{"formula": "the gas-phase ligand exchange Pt(MeCp)(CH3)3 + SiH(CH3)3 → PtH(MeCp)(CH3)2 + Si(CH3)4", "xc": "ωB97M-V//ωB97X-D3(BJ)", "remark": "not checked against measurements; part of the path wasn't followed, so the barrier may be higher; a far lower saddle may exist", "activation enthalpy at 298 K relative to the separated reactants on the singlet surface [kJ/mol]": 175.5}
{"formula": "formation of PtHCl₂F(CO) from PtCl₂(CO) and HF by gas-phase oxidative addition", "xc": "PW6B95-D3(BJ)//ωB97X-D3(BJ)", "remark": "the same calculation in ωB97M-V missed its lab check on activation energies", "activation enthalpy at 298 K relative to the separated reactants on the singlet surface [kJ/mol]": 114.8}
{"formula": "homogeneous gas reaction in which SiHF₃ and BH₃ swap ligands to yield SiH₂F₂ and BH₂F", "xc": "CCSD(T)//ωB97X-D3(BJ)", "remark": "not checked against measurements", "activation enthalpy at 298 K relative to the separated reactants on the singlet surface [kJ/mol]": 67.7}
{"formula": "the gas-phase ligand exchange SiH(N(CH3)2)3 + Zn(C2H5)2 → Si(CH2CH3)(N(CH3)2)3 + ZnH(C2H5)", "xc": "ωB97M-V//ωB97X-D3(BJ)", "remark": "not checked against measurements", "activation enthalpy at 298 K relative to the separated reactants on the singlet surface [kJ/mol]": 94.6}
{"formula": "the gas-phase insertion SiH2Cl2 + SiHCl → SiH2ClSiHCl2", "xc": "PBE0-D3(BJ)//ωB97X-D3(BJ)", "remark": "the same calculation in ωB97M-V missed its lab check on activation energies", "activation enthalpy at 298 K relative to the separated reactants on the singlet surface [kJ/mol]": -26.1}
{"formula": "homogeneous gas reaction in which WH₃Cl₃ and SiH₄ swap ligands to yield WH₄Cl₂ and SiH₃Cl", "xc": "r²SCAN-D4//ωB97X-D3(BJ)", "remark": "not checked against measurements", "activation enthalpy at 298 K relative to the separated reactants on the singlet surface [kJ/mol]": 62.0}
{"formula": "the gas-phase protolysis RuH(O)F3 + H2 → RuH2(O)F2 + HF", "xc": "PBE0-D3(BJ)//ωB97X-D3(BJ)", "remark": "the same calculation in ωB97M-V missed its lab check on activation energies; a species has a lower, rearranged form", "activation enthalpy at 298 K relative to the separated reactants on the singlet surface [kJ/mol]": 96.4}
{"formula": "gas-phase ligand exchange Pt(CH3)2(cod) + SiH3N(CH3)2 → Pt(N(CH3)2)(CH3)(cod) + SiH3CH3", "case": "cod: 1,5-cyclooctadiene", "xc": "PW6B95-D3(BJ)//ωB97X-D3(BJ)", "remark": "not checked against measurements", "activation enthalpy at 298 K relative to the separated reactants on the singlet surface [kJ/mol]": 144.0}
{"formula": "homogeneous gas reaction in which ReF₆ and SiH₂Cl₂ swap ligands to yield ReClF₅ and SiH₂ClF", "xc": "ωB97M-V//ωB97X-D3(BJ)", "remark": "not checked against measurements; strong spin-orbit coupling is left out", "298 K activation enthalpy for the doublet channel measured from the separated-reactant asymptote [kJ/mol]": 102.6}
{"formula": "the gas-phase abstraction Mo((CH3)3CN)2Cl2 + SiCl3 → Mo((CH3)3CN)2Cl + SiCl4", "xc": "PW6B95-D3(BJ)//ωB97X-D3(BJ)", "remark": "the same calculation in ωB97M-V missed its lab check on activation energies", "298 K activation enthalpy for the doublet channel measured from the separated-reactant asymptote [kJ/mol]": -7.2}
{"formula": "homogeneous gas reaction in which HfI₄ and SiH₂Cl₂ swap ligands to yield HfHI₃ and SiHCl₂I", "xc": "ωB97M-V//ωB97X-D3(BJ)", "remark": "not checked against measurements; the saddle lies below the separated products", "activation enthalpy at 298 K relative to the separated reactants on the singlet surface [kJ/mol]": 98.9}
{"formula": "Si(OCH₃)₄ + HBr → SiBr(OCH₃)₃ + CH₃OH (gas-phase protonolysis)", "xc": "PW6B95-D3(BJ)//ωB97X-D3(BJ)", "remark": "the same calculation in ωB97M-V missed its lab check on activation energies", "activation enthalpy at 298 K relative to the separated reactants on the singlet surface [kJ/mol]": 62.4}